Simulation summary

low-density a-InGaZnO4 (ρ = 4.75 g/cm³), O atom (bonded to 1 In, 1 Ga and 2 Zn; 3.89 Å from the defect) at interstitial H (charge -1; as H on metal; nearest metals Ga at 1.6 Å, Ga at 3.3 Å, Zn at 3.5 Å, Zn at 3.5 Å and Ga at 3.6 Å) / HSE06 on r2SCAN geometries (remark: such values missed their lab check; a learned potential made the glass; usually not the lowest form at this charge; includes a lasting rearrangement of the glass) / ¹⁷O quadrupole coupling constant (C_Q): -2.37 MHz